Simulation summary

compound, space group, system, functional, remark, result
RuPdGa2, "Pmma, no. 51", -, DFT (r2SCAN), -, magnetic moment 0.0 Bohr magnetons per atom
Na14Cd3Sb4O20, "P-1, no. 2", -, DFT (r2SCAN), -, ΔHf -1.7 eV atom⁻¹
HfCoP, "Pnma, no. 62", (210) surface, RPBE, "on (210), next to Co, Hf and P", RPBE dissociative adsorption energy of N2 (adjacent fragments) 0.82 eV
FeNi2Pd3, Cmmm, "neutral Fe vacancy, Fe-rich", DFT (r2SCAN), -, defect formation enthalpy ΔHf 1.4 eV
ScVO4, "Cmcm, no. 63", "ion: H, by: interstitial, directions: 1", "r2SCAN (on a learned potential's structures, which DFT didn't relax again where its forces were small, with any size correction from that potential's own relaxations)", -, interstitial H migration barrier along the lowest-energy path 0.12 eV
Mg2TaN3, "C2/c, no. 15", -, DD-r2SCANH with spin-orbit coupling, -, Eg^dir − Eg (DD-r2SCANH) 0.56 eV
ScSeS, "P-1, no. 2", -, hybrid DFT (HSE06), -, theoretical energy gap 1.9 eV
LaY3Hf2Ta2N10, "P1, no. 1", -, DFT (r2SCAN), -, theoretical energy gap 1.6 eV
BaSm2WON4, "I4/mcm, no. 140", -, "derived from HSE06, and from the study of doping limits (r2SCAN, against HSE06's band edges)", -, energy difference between the n-type and p-type doping limits 0.99 eV
LaBr2Cl, "P2_1/m, no. 11", (10-2) surface, r2SCAN+rVV10, -, surface energy γ 0.3 J/m2
Ti3Au4N2, "P-3m1, no. 164", -, DFT (r2SCAN), -, density ρ 12.62 g/cm3; cohesive energy of the solid 5.14 eV atom⁻¹; DOS at the Fermi level 0.50 per eV per atom
CoAlSi, "F-43m, no. 216", -, DFT (r2SCAN), -, average formation energy E_f for a vacancy set -0.01 eV
CsNdS2, "R-3m, no. 166", -, r2SCAN+rVV10, -, rigidity modulus 26 GPa; modulus of elasticity in tension 65 GPa
Zn4PS2I, "I-4, no. 82", -, "the study of doping limits (r2SCAN, against HSE06's band edges)", -, "p-type pinning energy relative to the VBM 0.98 eV; depth of the n-type pinning level below the bottom of the conduction band 1.17 eV; min(n-type doping limit below CBM, p-type doping limit above VBM) 0.98 eV"
Ga4BN5, P-4m2, -, DFT (r2SCAN), -, bulk modulus K 175 GPa
MS2-LiB, -, -, DFT (r2SCAN), -, density ρ 1.29 g/cm3; decomposition energy (negative if stable) 41 meV per atom; cohesive energy of the solid 4.08 eV atom⁻¹; DOS at the Fermi level 0.15 per eV per atom
Ta49Ni11Si12, "P422, no. 89", neutral Ta-site vacancy, DFT (r2SCAN), -, net moment change per monovacancy (ΔM_vac) 0.00 μB
Y4GaTe3, "Cmcm, no. 63", (010) surface, RPBE, -, nitrogen adsorption energy calculated with the RPBE functional 0.76 eV
SrMgPF, "P4/nmm, no. 129", -, hybrid DFT (HSE06), -, ΔHf -2.2 eV atom⁻¹
BiInTe2, "Fd-3m, no. 227", -, r2SCAN+rVV10, -, rigidity modulus 25 GPa; modulus of elasticity in tension 61 GPa
Ac4AsSe3, "Pm-3m, no. 221", -, DFT (r2SCAN), -, average volume per atom 32 Å³/atom
Sc2Ge2O7, "Fd-3m, no. 227", -, hybrid DFT (HSE06), -, theoretical energy gap 5.6 eV
Ba4Sr4Y4Al3SiO17N2F, "P1, no. 1", -, hybrid DFT (HSE06), -, theoretical energy gap 4.2 eV
Ba2CoSbO6, C2/m, -, r2SCAN+U, -, bulk modulus K 119 GPa